First-principles data

At the rev-vdW-DF2 level, Cr1 Ru2 (C2/m) (remark: doubtful: it includes the strain energy of another functional's geometry) shows an enthalpy of formation of 0.0 eV per atom. According to HSE06 hybrid DFT, Cu1 F6 Ru1 (P$\bar{3}$1c) (on the lattice of RuAgF6) has a maximum site-projected spin moment of 1.855 μB.